Calculated properties

crystal & symmetry & functional & remark & formation energy [eV/atom] & experiment \\
\hline
LaPIn₂O₆ & P3̄m1 & MACE-MPA-0+D3(BJ) (machine-learned potential) & - & -1.8 & - \\
Cd6S5Se & P-3m1 & PET-OMAD-S (machine-learned potential) & - & -0.5 & - \\
Ga₄Sb₃Bi & P4̄m2 & GGA-PBE & - & -0.1 & - \\
InHfN2F & P-6m2 & GGA-PBE & - & -0.8 & - \\
Ga₇As₂Sb₅ & R3m & PET-MAD-S 1.6 (machine-learned potential) & - & -0.3 & - \\
InMnCl3 & R3m & GGA-PBE & not the ground state; doubtful: it includes the strain energy of another functional's geometry & -1.0 & - \\
V₂NiO₆ & C2/m & DFT-LDA & doubtful: it includes the strain energy of another functional's geometry & -2.2 & - \\
ordered InTe₀.₅S₀.₅ & Ima2 & PET-MAD-S 1.6 (machine-learned potential) & - & -0.5 & - \\
Ti2MoC2Si & P63mc & LAK & doubtful: it includes the strain energy of another functional's geometry & -0.6 & - \\
Ir₃RuO₈ & R3̄ & GGA-PBEsol & - & -0.9 & - \\
CoInSn2 & P-6m2 & DFT-LDA & - & 0.0 & - \\
Ta5Ge3 & I4/mcm & GGA-PBE & doubtful: it includes the strain energy of another functional's geometry & -0.3 & - \\
high quartz (SiO₂) & - & LAK & - & -3.1 & SiO2 (alpha quartz, P3121): formation enthalpy -910.94 kJ/mol \\
fluorite CaF₂ & - & GGA-PBE & - & -4.0 & formation enthalpy -1220 kJ/mol (298 K) \\
WMnO₅ & P4/n & PBE+U & - & -1.7 & - \\
Ti4V4CN7 & Amm2 & r²SCAN+rVV10 & doubtful: it includes the strain energy of another functional's geometry & -1.6 & - \\